{"formula": "CrIr", "sg": "Cmmm", "case": "(100) surface, 11.4 Å film", "xc": "DFT-r2SCAN", "remark": "doubtful", "net magnetic moment [μB per atom]": 0.18}
{"formula": "CoCr2B2", "sg": "#127", "case": "(1 0 1) facet, slab thickness = 9.1 Å", "xc": "BEEF-vdW", "net magnetic moment [μB per atom]": 0.61}
{"formula": "Cd3Gd", "sg": "#194", "xc": "DFT-r2SCAN", "net magnetic moment [μB per atom]": 1.87}
{"formula": "USiS", "sg": "P4/nmm", "xc": "r2SCAN+SOC", "net magnetic moment [μB per atom]": 0.57}
{"formula": "SrCaLaFe3O9", "sg": "P3m1", "xc": "vdW-DF-C09", "net magnetic moment [μB per atom]": 0.65}
{"formula": "V4Ni3CuO14", "sg": "#1", "xc": "DFT-PBEsol", "remark": "doubtful", "net magnetic moment [μB per atom]": 0.23}
{"formula": "Zn2Co5Fe", "sg": "#139", "case": "(1 0 0) facet, slab thickness = 5.9 Å", "xc": "DFT-HSE06", "remark": "doubtful: the cells may be in different spin or electronic states, so their differences needn't come from the stated change", "net magnetic moment [μB per atom]": 1.52}
{"formula": "FeMnYSi2", "sg": "#119", "case": "(1 0 0) facet, slab thickness = 3.8 Å", "xc": "DFT-PBEsol", "net magnetic moment [μB per atom]": 0.87}
{"formula": "Cu2Co", "sg": "#10", "case": "(1 1 0) facet, slab thickness = 8.5 Å", "xc": "DFT-r2SCAN", "net magnetic moment [μB per atom]": 0.63}
{"formula": "VWO4", "sg": "#109", "case": "(1 1 0) facet, slab thickness = 4.7 Å", "xc": "DFT-HSE06", "net magnetic moment [μB per atom]": 0.17}
{"formula": "Co7Rh3", "sg": "#38", "case": "(1 1 0) facet, slab thickness = 7.8 Å", "xc": "DFT-r2SCAN", "net magnetic moment [μB per atom]": 1.63}
{"formula": "Fe6InGe", "sg": "P4/mmm", "xc": "DFT-PBEsol", "net magnetic moment [μB per atom]": 1.70}
{"formula": "CoIr3", "sg": "#187", "case": "(11-20) facet, slab thickness = 6.7 Å", "xc": "DFT-HSE06", "net magnetic moment [μB per atom]": 0.76}
{"formula": "Mg4Sc5Ni", "sg": "P4/mmm", "case": "(101) surface, 12.6 Å film", "xc": "DFT-r2SCAN", "remark": "doubtful", "net magnetic moment [μB per atom]": 0.22}
{"formula": "Cu3NiPt2", "sg": "#141", "case": "(0 0 1) facet, slab thickness = 5.5 Å", "xc": "DFT-HSE06", "remark": "doubtful", "net magnetic moment [μB per atom]": 0.36}
{"formula": "MnWTa2", "sg": "#225", "case": "(1 1 0) facet, slab thickness = 11.1 Å", "xc": "DFT (LDA)", "net magnetic moment [μB per atom]": 0.16}
{"formula": "Rh8Co", "sg": "I4/mmm", "case": "(001) surface, 3.7 Å film", "xc": "DFT-r2SCAN", "remark": "not the ground state", "net magnetic moment [μB per atom]": 1.10}
{"formula": "InRuI6", "sg": "#5", "case": "sheet, layer count 2", "xc": "rev-vdW-DF2", "net magnetic moment [μB per atom]": 0.12}
{"formula": "Co2Mn2SiGe", "sg": "#187", "xc": "DFT-PBEsol", "net magnetic moment [μB per atom]": 0.87}
{"formula": "Rh2CeGe2", "sg": "#139", "xc": "EV93", "remark": "doubtful", "net magnetic moment [μB per atom]": 0.15}
{"formula": "Co3Rh2", "sg": "#166", "case": "(11-20) facet, slab thickness = 10.3 Å", "xc": "optPBE-vdW", "net magnetic moment [μB per atom]": 1.29}
{"formula": "CuSrO6I", "sg": "#149", "xc": "r2SCAN+D4", "net magnetic moment [μB per atom]": 0.22}
{"formula": "CrCuBaS3", "sg": "#11", "xc": "DFT-PBEsol", "net magnetic moment [μB per atom]": 0.50}
{"formula": "Sn3AsTe2", "case": "(110) film, film thickness ~12 Å, plane indexed on the ordered lattice, Ti replacing the outermost Sn atoms", "xc": "DFT-HSE06", "net magnetic moment [μB per atom]": 0.24}
{"formula": "Fe2TiSi", "sg": "#225", "case": "(1 1 0) facet, slab thickness = 4.0 Å", "xc": "r2SCAN+SOC", "remark": "doubtful", "net magnetic moment [μB per atom]": 0.50}
{"formula": "FePd5Cu6", "sg": "Immm", "case": "(001) surface, 11.5 Å film", "xc": "DFT-PBEsol", "net magnetic moment [μB per atom]": 0.33}
{"formula": "Pt3FeV2", "case": "(010) film, ~11 Å thick ({110} of the parent tetragonal lattice)", "xc": "vdW-DF2", "remark": "not the ground state; doubtful", "net magnetic moment [μB per atom]": 0.06}
{"formula": "Mn4GaC2As", "sg": "P-6m2", "xc": "DFT-HSE06", "net magnetic moment [μB per atom]": 1.30}
{"formula": "Co3Pd2Ni3", "sg": "R3m", "case": "(11-20) surface, 5.1 Å film", "xc": "DFT-r2SCAN", "net magnetic moment [μB per atom]": 1.14}
{"formula": "beta-erbium disilicate", "xc": "HISS", "net magnetic moment [μB per atom]": 0.55}
{"formula": "CrAsTe", "sg": "Pca21", "case": "(100) surface, 6.3 Å film", "xc": "SCAN+rVV10", "net magnetic moment [μB per atom]": 1.00}
{"formula": "AuCu3Ni5", "sg": "#44", "xc": "DFT-PBEsol", "net magnetic moment [μB per atom]": 0.18}